Computed values

According to r²SCAN, monoclinic InGa₃N₄ in Cm, monoclinic has a phonon contribution to the Helmholtz free energy (T = 50 K) of 73 meV/atom, a phonon contribution to the Helmholtz free energy (T = 100 K) of 72 meV/atom, a phonon contribution to the Helmholtz free energy (T = 200 K) of 64 meV/atom, a phonon contribution to the Helmholtz free energy (T = 298 K) of 49 meV/atom, a phonon contribution to the Helmholtz free energy (T = 600 K) of -31 meV/atom and a phonon contribution to the Helmholtz free energy (T = 1000 K) of -192 meV/atom.